Computed values

Within PBEsol, a neutral vacant aluminum site in orthorhombic Ag3GaAl2 (#59) (24-site supercell, all Δμ = 0 relative to the elemental phases) (remark: doubtful) is found to have a formation energy of 0.8 eV.

A neutral Al vacancy (2-fold site) in BaPd2Al9 (P6/mmm) (24-atom cell, from the pure elements) was studied in HSE06 (remark: doubtful: it includes the strain energy of another functional's geometry), where its formation energy equals 0.2 eV.

Within HSE06, a neutral vacant oxygen site (site 1 of 2) in monoclinic AgBO2 (#12) (32-site supercell, all Δμ = 0 relative to the elemental phases) (remark: doubtful: it includes the strain energy of another functional's geometry) is found to have a formation energy of 5.1 eV.

A neutral Rh-on-Au antisite in YRhAu2 (P4/mmm) (32-atom cell, from the pure elements) was studied in PET-MAD-S 1.6 (machine-learned potential), where its formation energy equals 0.1 eV.

Within r2SCAN+D4, neutral hydrogen in an interstitial position in Han purple (BaCuSi2O6) (#139) (40-site supercell, all Δμ = 0 relative to the elemental phases) is found to have a formation energy of 1.7 eV.

Within MS-PBEl, a neutral Zn interstitial in Mg3Y3Ir2Zn (P31m) (27-atom cell, from the pure elements) (remark: doubtful: it includes the strain energy of another functional's geometry) is found to have a formation energy of 1.7 eV.

Within r2SCAN, a neutral vacant rubidium site in tetragonal RbMnAs (#129) (24-site supercell, all Δμ = 0 relative to the elemental phases) (remark: doubtful: it includes the strain energy of another functional's geometry) is found to have a formation energy of 1.2 eV.

Within r2SCAN, a neutral V vacancy in VAu (P4/nmm) (32-atom cell, V-rich) is found to have a formation energy of 1.3 eV.

Within HSE06, a neutral rubidium-on-potassium antisite defect in tetragonal RbKCd2As2 (#99) (24-site supercell, all Δμ = 0 relative to the elemental phases) (remark: doubtful: it includes the strain energy of another functional's geometry) is found to have a formation energy of 0.1 eV.

Within r2SCAN, a neutral vacant zirconium site (site 1 of 2) in tetragonal Zr3In (#139) (36-atom host supercell, Zr-rich regime) is found to have a formation energy of 2.3 eV.

Within LDA, a neutral P vacancy in Cs3Ag3P2 (R-3m) (32-atom cell, from the pure elements) (remark: doubtful: it includes the strain energy of another functional's geometry) is found to have a formation energy of 2.8 eV.

Within rVV10, a neutral S vacancy (site 3 of 7) in Mo4S7Te (P3m1) (36-atom cell, from the pure elements) is found to have a formation energy of 3.1 eV.

A neutral native rubidium interstitial in cubic Rb2PdH6 (#225) (36-site supercell, all Δμ = 0 relative to the elemental phases) was studied in MACE-MPA-0+D3(BJ) (machine-learned potential), where its formation energy equals -0.5 eV.

A neutral germanium-on-selenium antisite defect (site 1 of 3) in monoclinic SnGe7Se3Te5 (#6) (32-site supercell, all Δμ = 0 relative to the elemental phases) was studied in HSE06 (remark: doubtful: it includes the strain energy of another functional's geometry), where its formation energy equals 1.9 eV.

Within PBEsol, a neutral As-on-Al antisite (next to 2 As and 2 Sb) in InAl3As3Sb (C2) (48-atom cell, from the pure elements) is found to have a formation energy of 1.8 eV.

A neutral Ni vacancy in Mg2NiAl3 (P63/mmc) (36-atom cell, from the pure elements) was studied in r2SCAN, where its formation energy equals 2.4 eV.